First-principles data

## SrBi2ZrO6 in R3, at 2 GPa
LDA (VWN) results
computed band gap: 3.08 eV

## tetragonal Si$_{5}$C$_{3}$Ge$_{2}$ in I-4m2, (001)-plane biaxial strain: -1.6%
HISS results
computed band gap: 0.00 eV

## RhPt3 in Pmmm
HSE06 results
computed band gap: 0.00 eV

## SbO2At in Cmcm
HISS results
computed band gap: 0.00 eV

## trigonal Ba$_{3}$Mg$_{2}$Cu$_{2}$P$_{4}$ in P-3m1, keeping the Ba$_{3}$Mg$_{2}$Cu$_{2}$As$_{4}$ lattice
r2SCAN results
computed band gap: 0.50 eV

## monoclinic Ag$_{2}$Pb$_{2}$S$_{3}$ in C2/m, keeping the Na$_{2}$Pb$_{2}$S$_{3}$ lattice
HSE06 results
computed band gap: 1.62 eV

## tetragonal WPtNi in I4mm
WC results
computed band gap: 0.00 eV

## monoclinic Hf$_{2}$SnS$_{4}$TeSe in Cm
HSE06+D3(BJ) results
computed band gap: 0.42 eV

## rhombohedral NaLu$_{2}$NbO$_{6}$ in R3
HSE06 results
computed band gap: 5.53 eV

## monoclinic ordered Hf$_{0.2}$Ti$_{0.8}$S$_{2}$ in C2/m
HSE06 results
computed band gap: 0.82 eV

## triclinic ScSe$_{2}$ in P-1
HSE06 results
computed band gap: 0.91 eV

## Rb2NaGaI4 in P2/m, at 1 GPa
B3LYP results
computed band gap: 4.25 eV